hybrid DFT (HSE06) gives ordered MgCu2Si0.5Ge0.5S3Se (Cm, #8) (under 10 GPa) a calculated E_gap of 2.48 eV. DFT (r2SCAN) predicts that copper titanium oxide (Cu2Ti3O8) (C2/m, #12) has an average volume per atom of 10.9 A^3/atom. DFT (r2SCAN) gives In4GaAs5 (I-4) a theoretical density of 5.509 g/cc, a mean nearest-neighbor separation of 2.552 angstrom, an a of 9.511 angstrom, a unit-cell parameter c of 6.021 angstrom and a mean As-site bond distance (CN = 4) of 2.608 angstrom. DFT (r2SCAN) gives calcium yttrium selenide (CaYSe2) (R-3m, #166) (+3% biaxial strain parallel to (0001)) a calculated E_gap of 0.00 eV. DFT (r2SCAN) gives the Mn-Co compound MnCo3 (P63/mmc, #194) (+2% equibiaxial strain in (0001), other strain components zero) a calculated E_gap of 0.00 eV. PET-OMat-S (machine-learned potential) predicts that Y3AgO (P4/mbm) has a polycrystalline shear modulus in the Voigt-Reuss-Hill approximation of 33.65 GPa, a Hill-averaged Young's modulus of 88.04 GPa, a C11 of 133.1 GPa, a C12 of 44.89 GPa, a C13 of 55.63 GPa and a C33 of 110.9 GPa. r2SCAN0 gives lead sulfide (PbS) (P63mc, #186) a calculated E_gap of 1.64 eV. As measured, PbS (NaCl type, Fm-3m) has a band gap of 0.42 eV. DFT-PBEsol gives the V-Mn-Co-Sn compound V2Mn3CoSn2 (R3m, #160) a formation enthalpy of -0.08 eV atom⁻¹. mBEEF predicts that Na2MnSiSe4 (P-4, #81) has a maximum site-projected spin moment of 4.420 Bohr magnetons. hybrid DFT (HSE06) predicts that the Ca-La-Ag compound CaLa2Ag6 (P6/mmm, #191) (uniaxially strained by -2.4% along [11-20], zero transverse strain) has a calculated E_gap of 0.00 eV. hybrid DFT (HSE06) predicts that Ga4BPAs4 (Imm2, #44) (+2% biaxial strain parallel to (100)) has an a of 3.785 angstrom, a length of lattice vector b of 3.913 angstrom, a unit-cell parameter c of 28.26 angstrom, a theoretical density of 4.922 g/cc, a mean nearest-neighbor separation of 2.360 angstrom and a shortest Ga–neighbor distance in the first coordination shell of 2.402 angstrom. PBEsol+D3(BJ) gives sodium aluminum arsenide (Na2Al2As3) (P21/c, #14) (+2.4% equibiaxial strain in (010), other strain components zero) a calculated E_g^dir of 1.245 eV.